Calculated properties

Calculations on SiH adlayer on the Si-terminated TaSi2 (10-12) facet (supercell area of 1.53 nm²) with optB88-vdW//rev-vdW-DF2 (remark: not checked against measurements; the surface itself rearranges; at best metastable in rev-vdW-DF2) yield an average formation energy per adsorbate with respect to SiH4 and H2 gases, 13.8 adsorbates/nm² of -0.03 eV and an average formation energy per adsorbate with respect to SiH4 and H2 gases, 14.4 adsorbates/nm² of 0.04 eV.
Calculations on a layer of F adatoms on C54-TiSi2(131) with Si/Ti termination (lattice constants a < b < c) (supercell area of 1.11 nm²) with rev-vdW-DF2 (remark: not checked against measurements) yield an E_f per adsorbate at 12.7 nm⁻² (average, referenced to F2(g)) of -3.86 eV.
Calculations on an adlayer of atomic H on Mo(111) (1.2 nm² cell) with optB88-vdW//rev-vdW-DF2 yield an E_f per adsorbate at 0.8 nm⁻² (average, referenced to H2(g)) of -0.55 eV, an E_f per adsorbate at 2.5 nm⁻² (average, referenced to H2(g)) of -0.57 eV, an E_f per adsorbate at 5.8 nm⁻² (average, referenced to H2(g)) of -0.59 eV, an E_f per adsorbate at 8.3 nm⁻² (average, referenced to H2(g)) of -0.55 eV, an E_f per adsorbate at 11.6 nm⁻² (average, referenced to H2(g)) of -0.51 eV and an E_f per adsorbate at 14.1 nm⁻² (average, referenced to H2(g)) of -0.48 eV.
Calculations on CHC adlayer on the Si-terminated Mo3Si (110) facet (supercell area of 1.35 nm²) with rev-vdW-DF2 (remark: not checked against measurements; the surface itself rearranges) yield an average formation energy per adsorbate with respect to CH4 and H2 gases, 7.4 adsorbates/nm² of 2.92 eV, an average formation energy per adsorbate with respect to CH4 and H2 gases, 8.1 adsorbates/nm² of 3.05 eV, an average formation energy per adsorbate with respect to CH4 and H2 gases, 8.9 adsorbates/nm² of 3.17 eV and an average formation energy per adsorbate with respect to CH4 and H2 gases, 11.8 adsorbates/nm² of 3.44 eV.
Calculations on CHC adlayer on the Si-terminated NbSi2 (10-12) facet (supercell area of 1.53 nm²) with RPBE//rev-vdW-DF2 (remark: not checked against measurements; the surface itself rearranges; lies above a mixture of thinner and denser layers in rev-vdW-DF2) yield an average formation energy per adsorbate with respect to CH4 and H2 gases, 9.8 adsorbates/nm² of 3.91 eV.
With optB88-vdW//rev-vdW-DF2, we obtain for Br/γ-TiAl(110) (Al-terminated) (supercell area of 1.37 nm²) (remark: not checked against measurements) an E_f per adsorbate at 0.7 nm⁻² (average, referenced to Br2(g)) of -1.92 eV and an E_f per adsorbate at 2.9 nm⁻² (average, referenced to Br2(g)) of -1.93 eV.
With optB88-vdW//rev-vdW-DF2, we obtain for an adlayer of IrCp on Si-terminated IrSi(011) (axes b < a < c) (supercell area of 1.57 nm²) (remark: not checked against measurements; a forced packing, past saturation) a ΔEf per adsorbate at 5.1 nm^-2 vs. Ir(s), CH4(g), H2(g), mean of 5.99 eV.
With r²SCAN+rVV10//rev-vdW-DF2, we obtain for NH2 on Al-terminated theta-CuAl2(001) (supercell area of 1.46 nm²) (remark: not checked against measurements; the surface itself rearranges) an average formation energy per adsorbate with respect to NH3 and H2 gases, 8.2 adsorbates/nm² of -1.01 eV and an average formation energy per adsorbate with respect to NH3 and H2 gases, 10.9 adsorbates/nm² of -0.91 eV.
With rev-vdW-DF2, we obtain for an overlayer of Mo atoms on hexagonal MoSi2(10-11) (Si termination) (supercell area of 1.07 nm²) (remark: not checked against measurements; the surface itself rearranges; at best metastable in rev-vdW-DF2; lies above a mixture of thinner and denser layers in rev-vdW-DF2; may be far too high, as forms that rebuild the surface were set aside) an average formation energy per adsorbate at a coverage of 11.2 nm⁻², relative to bulk Mo of 0.76 eV and an average formation energy per adsorbate at a coverage of 13.1 nm⁻², relative to bulk Mo of 0.73 eV.
With optB88-vdW//rev-vdW-DF2, we obtain for CN adsorbed on PtSi(011) with Si termination (axes b < a < c) (supercell area of 1.58 nm²) (remark: not checked against measurements; the surface itself rearranges) an average formation energy ΔE_form per adsorbed species at 5.7 adsorbates/nm², with gaseous CH4, NH3 and H2 as references of 2.38 eV and an average formation energy ΔE_form per adsorbed species at 6.3 adsorbates/nm², with gaseous CH4, NH3 and H2 as references of 2.47 eV.
With RPBE//rev-vdW-DF2, we obtain for CH3C(ads) on IrAl(110), mixed Al–Ir termination (supercell area of 1.02 nm²) (remark: not checked against measurements; at best metastable in rev-vdW-DF2; a forced packing, past saturation) an average formation energy per adsorbate with respect to CH4 and H2 gases, 11.7 adsorbates/nm² of 4.14 eV.
With optB88-vdW//rev-vdW-DF2, we obtain for Si-covered NiSi(111) surface with Ni/Si termination (atomic Si adlayer) (supercell area of 1.16 nm²) (remark: not checked against measurements; lies above a mixture of thinner and denser layers in rev-vdW-DF2) an average formation energy per adsorbate with respect to SiH4 and H2 gases, 3.5 adsorbates/nm² of -0.33 eV, an average formation energy per adsorbate with respect to SiH4 and H2 gases, 5.2 adsorbates/nm² of -0.12 eV, an average formation energy per adsorbate with respect to SiH4 and H2 gases, 7.8 adsorbates/nm² of -0.04 eV and an average formation energy per adsorbate with respect to SiH4 and H2 gases, 10.4 adsorbates/nm² of -0.04 eV.